Calculated properties

## SrYSn6 in P4/mmm
r²SCAN results
average volume per atom: 27.0 Å³ per atom